First-principles data

[HSE06] H12CuSiN2O6 (P-1): theoretical band gap = 3.85 eV
[r²SCAN] tetragonal Ge5 Si4 Sn1 (#119): lowest optical phonon at the zone centre (negative if imaginary) = 58.98 cm⁻¹
[PBE] cubic Hf₃N₄, +2% (111) biaxial strain (remark: doubtful): energy relative to the unstrained cell = 8.700 meV/atom
[LDA] trigonal Nb1 S3 Te1 W1 (#156), -3% (0001) biaxial strain: density of states within about 0.2 eV of the Fermi level = 0.340 states/eV per atom
[PBE] cubic C1 Ge3 Ta4 (#215): density of states at the Fermi level = 0.530 states/eV per atom
[PBEsol] Hf3TiNb2N6 (P-3m1), +1.5% biaxial strain in the (0001) plane: density of states within about 0.4 eV of the Fermi level = 0.364 states/eV per atom, energy relative to the unstrained cell = 7.170 meV/atom, mean in-plane stress, positive in tension = 7.127 GPa
[PET-OMat-S (machine-learned potential)] MoAl2 (P4/mmm): lowest optical phonon at the zone centre (negative if imaginary) = 156.5 cm⁻¹
[PBEsol] Ag2InScO4 (P-3m1): shear modulus (Hill average) = 35.63 GPa, Young's modulus (Hill average) = 97.98 GPa, elastic constant C11 = 189.5 GPa, elastic constant C12 = 71.18 GPa, elastic constant C13 = 91.38 GPa